Simulation summary

* TiO₂ in the rutile structure with Ti partially replaced by Sc and Sb (1 and 1, respectively, in 16 formula units), lowest-energy supercell configuration found, free of stress, orthorhombic Fmm2: r2SCAN+rVV10 (remark: not checked against measurements; its symmetry isn't settled) maximum oxygen offset with respect to its site in the ideal structure 0.12 Å
* alpha-cristobalite SiO₂ (101) surface carrying 4.9 × 10¹⁴ single silanols/cm², loss peak (mostly the O-H stretch of weakly hydrogen-bonded OH bonded to Si; the lower in wavenumber of 2 such) in the infrared difference spectrum (after less before, reacting groups only, field normal to the surface, 20 cm-1 line width) of the step O-H* + SiH3(NiPr2) → O-SiH3* + HNiPr2, 1.6 nm² per periodic cell: r2SCAN+rVV10 (remark: such values missed their lab check in r2SCAN+rVV10; the product may have lower forms) band position (harmonic approximation) 3697 cm-1
* 3C-SiC(001)-2×1 with H on all other surface sites, reaction GeH4(g) → GeH3* + H* (dissociative adsorption) at the two atoms of one dimer (bare Si and bare Si), in-plane supercell area 1.52 nm²: rev-vdW-DF2//r2SCAN+rVV10 (remark: not checked against measurements) E_ads of the unreacted molecule (negative = bound) -0.46 eV, reaction energy from separated reactants to product -2.92 eV
* Ge(110), with one H on each top Ge atom, etch step (*Ge)(*GeH)2GeH + HBr(g) → (*GeH)2GeHBr + *GeH (HBr breaking the Ge-Ge back bond), 1.36 nm² cell: HSE06-D3(BJ)//r2SCAN+rVV10 (remark: not checked against measurements) adsorption energy ΔE_ads of the unreacted species (more negative = more strongly bound) -0.21 eV, product energy relative to the separated reactants -0.22 eV
* rutile SnO₂ (P4₂/mnm, No. 136), Cr_Sn defect, N↑ − N↓ equivalent to 2 μB at q = 0 and 3 μB at q = -1: DD-r2SCAN (remark: such values missed their lab check) vertical luminescence energy for conduction-band electron capture, initial defect charge 0 1.26 eV, Franck-Condon photoionization energy for electron release from charge -1 3.05 eV, vertical luminescence energy for valence-band hole capture, initial defect charge -1 0.94 eV, vertical absorption energy for exciting a valence band electron to the defect at charge 0 2.73 eV
* elementary step RuCl₂(CO)₃* → RuCl₂(CO)₂* + CO* over the Al termination of RuAl(100) covered by an additional 14.9 Al atoms per nm², slab cell with a surface area of 1.07 nm²: harmonic transition-state theory on rev-vdW-DF2 (remark: this method missed its lab check on clean surfaces' barriers; the layer is metastable; only an estimate, as no saddle converged; may be too fast, as any rise to the separated fragments isn't counted; further bonds break past the saddle) base-10 logarithm of the reactive sticking coefficient at 300 °C 0.0
* Co(CH₃N(CH₃)CH₂CHN(CH₃)CH₃)Cl₂(ads) → CoCl₂(ads) + CH₃N(CH₃)CH₂CHN(CH₃)CH₃(ads) on Co(0001): harmonic transition-state theory on RPBE//rev-vdW-DF2 log10(k_f/s⁻¹) at 200 °C 12.0, log10(k_f/s⁻¹) at 300 °C 12.1, log10(k_f/s⁻¹) at 400 °C 12.2
* Ni3Al (Pm-3m), randomly placed Al atoms on Ni sites, 5.8 per 100 lattice sites, or 8% of the Ni sites, begun with parallel moments: PBEsol theoretical density 7.33 g/cc, volume change relative to the perfect crystal with the same number of lattice sites (uncertainty at least 0.5 percentage points) 2.2 %
* reaction SiHCl3* → SiHCl2* + Cl* on Si-terminated MnP-type RhSi(011) (axes b < a < c) precovered with 3.8 PF3 per nm², slab cell with a surface area of 1.58 nm²: rev-vdW-DF2 Si-Cl bond length in the transition state (breaking bond) 2.33 Å, transition-state imaginary-mode wavenumber with immobile slab atoms, sign dropped 174 cm-1, net atomic Bader charges summed over the adsorbate in the transition state -0.21 e, ZPE correction to the forward barrier -0.02 eV
* 3C-SiC (F-43m) with O on 6.25% of the Si sites (3.0×10²¹ cm⁻³), periodic array of neutral dopants, at the undoped r2SCAN lattice, site symmetry mm2, no spin-orbit coupling: HSE06 on r2SCAN geometries (remark: not checked against measurements) shift due to doping of the lowest-lying minority-spin state of the split conduction band minimum (CBM) 0.370 eV, spectral weight of the lowest component of the split conduction band minimum in the minority-spin channel 30 %, energy of the second-lowest minority-spin CBM-derived level relative to the undoped CBM 0.430 eV, minority-spin spectral weight carried by the second-lowest level arising from the splitting of the conduction band minimum (CBM) 55 %
* β-phase Si₃N₄(0001) with 6.0 Si-H and 6.0 NH per square nanometre, etch step (*N)2(*NH)SiH + HF(g) + HF(g) → (*N)2SiHF···*NH2 + HF(g) (HF adding across the Si-N back bond (to *NH), with a second HF as the proton's relay), A_cell = 1.50 nm²: transition-state theory on HSE06-D3(BJ)//r2SCAN+rVV10 with a ωB97M-V cluster correction (remark: r2SCAN+rVV10 missed its lab check on barriers; the products lie above the transition state) log10 of the elementary-step rate constant in s⁻¹ from the adsorbed state at T = 25 °C 1.6, log10 of the elementary-step rate constant in s⁻¹ from the adsorbed state at T = 250 °C 6.0, log10 of the elementary-step rate constant in s⁻¹ from the adsorbed state at T = 600 °C 8.2
* the reaction Ni(dmap)2(g) + 3 SiH2I2(g) → NiSi(s) + 2 SiI3OCH(CH2N(CH3)2)(CH3)(g) + 3 H2(g), dmap: 1-dimethylamino-2-propoxide: ωB97M-V with measured sublimation enthalpies and rev-vdW-DF2's formation energy of the solid (remark: this method missed its lab check) heat of reaction at 298 K (ΔH) -4.04 eV
* TiAlN₂ (I4₁/amd, No. 141), Be_N defect, ordered phase of the alloy: RPBE on r2SCAN geometries (remark: not checked against measurements) solution energy of Be relative to bulk Be and N₂ 5.96 eV
* homogeneous gas-phase reaction of the Ti(CH₃CH(CH₃)O)4 precursor with Si₂H₆ (silylated product Ti(CH₃CH(CH₃)O)3(SiH₃), byproduct SiH₃OCH(CH₃)₂): PBE0-D3(BJ)//ωB97X-D3(BJ) (remark: not checked against measurements) enthalpy of activation at 298 K (singlet pathway, from separated reactants) 86.8 kJ/mol
* reactant complex of the gas-phase protolysis Rh(C2H4)2Cp + HBr → Rh(C2H4)2Br + CpH, multiplicity = 1: ωB97M-V//ωB97X-D3(BJ) (remark: not checked against measurements) H − H(separated reactants) at 298 K -29.3 kJ/mol
* a-In–Ga–Zn–O with cation ratio In:Ga:Zn = 2:3:1, O atom (neighbours Zn at 1.93 Å (which has 4 O), Ga at 2.01 Å (5 O), Ga at 2.09 Å (5 O), In at 2.16 Å (5 O); 2.53 Å from the defect) at an O vacancy holding one H (charge +1; as H on metal; the missing O was bonded to 2 In, 1 Ga and 1 Zn; nearest metals Ga at 2.1 Å, In at 2.2 Å, Zn at 2.3 Å, In at 2.9 Å and Ga at 3.5 Å): r2SCAN (remark: such values missed their lab check; a learned potential made the glass) ¹⁷O quadrupole coupling C_Q (eQV_zz/h) 2.07 MHz, asymmetry parameter of the nuclear quadrupole interaction 0.63
* gas-phase ligand exchange between TaHI₄ and SiH₄ to form TaH₂I₃ and SiH₃I: transition-state theory with Eckart tunneling on PW6B95-D3(BJ)//ωB97X-D3(BJ) (remark: not checked against measurements) log₁₀ of the second-order rate constant (cm³ molecule⁻¹ s⁻¹) in the infinite-pressure limit at 100 °C -24.1, log₁₀ of the second-order rate constant (cm³ molecule⁻¹ s⁻¹) in the infinite-pressure limit at 200 °C -21.8, log₁₀ of the second-order rate constant (cm³ molecule⁻¹ s⁻¹) in the infinite-pressure limit at 300 °C -20.3, log₁₀ of the second-order rate constant (cm³ molecule⁻¹ s⁻¹) in the infinite-pressure limit at 400 °C -19.3
* Hf₀.₅Zr₀.₅O₂:Sc,P (9.38 and 9.38 cat%, respectively) in the monoclinic P21/c phase, stress-free, Hf₁₃Zr₁₃Sc₃P₃O₆₄ SQS supercell, one configuration: r2SCAN+rVV10 mean Bader net atomic charge on scandium 2.12 e, mean Bader net atomic charge on hafnium 2.72 e, mean Bader net atomic charge on zirconium 2.68 e, mean Bader net atomic charge on phosphorus 3.87 e, mean Bader net atomic charge on oxygen -1.38 e
* bixbyite In2O3 (Ia-3), Zn on In's site next to interstitial H, on the In site with 6 O neighbours at a mean 2.19 Å, net spin 1 μB at charge +1 and 0 μB at charge 0, in a metastable form at charge 0: DD-r2SCAN (remark: the carrier changes its orbital on the way; the host also self-traps holes; such barriers missed their lab check, and real ones can be far lower) Marcus activation energy for hole capture by the defect in charge state 0 0.00 eV
* zinc-blende CdTe (F-43m), Os on Cd's site, net spin 0 μB at charge +2 and 1 μB at charge +1: HISS (remark: this method missed its lab check) transition level ε(+/2+) measured from the VBM 0.43 eV, transition level ε(+/2+) measured down from the CBM 1.42 eV
* Zn₂SiO₄ with an amorphous structure, reaction Si-O + NH3 → Si-NH2 + H-O of one molecule with one Si-O bond, at a representative 1.64 Å Si–O bond, with the attacked Si coordinated by 4 O, and the leaving O by 1 Si and 2 Zn at 121° and 125° to that bond: transition-state theory on r2SCAN+rVV10 (remark: not checked against measurements; a learned potential made the glass; other bonds change too; may be several orders of magnitude too high; the search is unsure in glasses with a metal; the highest of 2 saddles; rough, as the saddle's unstable mode wasn't resolved; a higher saddle may lie on the way; no tunnelling or back reaction) lg r at 25 °C (reaction frequency r per bond in s⁻¹, gas uptake equilibrated at 1 bar) -33.1
* δ-phase ZnCl₂(100), ligand transfer Cl* + Sn(acac)2 → acac* + SnCl(acac), which hands acac to a top Zn atom (originally bonded to 4 Cl), 1.82 nm² slab cell: rev-vdW-DF2//r2SCAN+rVV10 (remark: r2SCAN+rVV10 missed its lab check on barriers; a lower path may exist; includes a rearrangement after desorption; no saddle was found) overall energy barrier, desorption included (largest energy rise from any state to any later state) 1.05 eV
* P diffusion along the coincidence interface of Ru(0001) with O-terminated α-quartz SiO2(0001), 13:4 heterointerface supercell, azimuthal angle 13.9°, misfit strain of -0.9% and -0.9% accommodated in SiO₂: r2SCAN (remark: this method missed its lab check; an idealized interface) diffusion activation energy along [2-1-10], including any defect formation 2.67 eV, diffusion activation energy along [01-10], including any defect formation 2.67 eV, minimum activation energy over directions, referenced to bulk diffusion -0.95 eV, difference between grain-boundary and bulk activation energies plus segregation energy (lowest-barrier direction) -3.17 eV
* Ta₂N (P-31m, No. 162), Rh_Ta defect, Δμ_i ≤ 0 and vacancy E_f ≥ 0 as the only bounds on the rich limits, no limits from other compounds: RPBE on r2SCAN geometries (remark: not checked against measurements) dissolution energy of Rh from bulk Rh (Ta-rich) 1.96 eV, dissolution energy of Rh from bulk Rh (N-rich) 0.78 eV